Calculated properties

Crystal	Symmetry	Case	Functional	Result	expt.
YMg$_{3}$(AsO$_{4}$)(SO$_{4}$)$_{3}$	P$\bar{4}$m2	-	DFT (r2SCAN)	density 3.70 g/cm³; cohesive energy 4.94 eV/atom	-
Ti$_{2}$ClF$_{7}$	C2/c	-	DFT (r2SCAN)	density 2.20 g/cm³; energy above competing phases 18 meV/atom; cohesive energy 5.07 eV/atom	-
HgMnTe$_{3}$O$_{12}$	R$\bar{3}$	-	r²SCAN+U	density 6.85 g/cm³; energy above competing phases 182 meV/atom	-
Cu2Se	Pnma	no spin	DFT (r2SCAN)	density 6.91 g/cm³; cohesive energy 3.53 eV/atom	Cu2Se (phase not stated): density 6.84 g/cm³ (294 K), cohesive energy 3.34 eV per atom (heats of formation)
Rb$_{15}$Ga(BF$_{4}$)Br$_{12}$Cl$_{3}$	R3m	-	r²SCAN+rVV10	density 3.31 g/cm³; energy above competing phases 34 meV/atom; cohesive energy 3.46 eV/atom	-
ScNiAs	P6$_{3}$/mmc	-	DFT (r2SCAN)	density 6.25 g/cm³; energy above competing phases 33 meV/atom; cohesive energy 4.90 eV/atom; states at Fermi level 0.30 per eV per atom	-
CuCrO$_{4}$	C2/c	-	r²SCAN+U+rVV10	density 4.21 g/cm³; energy above competing phases -24 meV/atom	-
Mg$_{4}$TiNbRh$_{4}$	Cmmm	-	DFT (r2SCAN)	density 6.58 g/cm³; energy above competing phases 23 meV/atom; cohesive energy 4.55 eV/atom; states at Fermi level 0.28 per eV per atom	-
Li2Tl3AgIn6Se12	C2/m	-	r²SCAN+rVV10	density 6.81 g/cm³; energy above competing phases 22 meV/atom; cohesive energy 3.31 eV/atom	-
In$_{2}$WO$_{4}$	C2	-	r²SCAN+rVV10	density 6.08 g/cm³; energy above competing phases 153 meV/atom; cohesive energy 5.26 eV/atom	-
spinel Mg$_{2}$GeO$_{4}$	-	-	DFT (r2SCAN)	density 4.39 g/cm³; energy above competing phases -18 meV/atom; cohesive energy 5.23 eV/atom	density 4.389 g/cm³ (spinel, single crystal, 298 K)
Cs$_{2}$HgSnS$_{4}$	C2/m	-	r²SCAN+rVV10	density 4.42 g/cm³; energy above competing phases 54 meV/atom; cohesive energy 3.14 eV/atom	-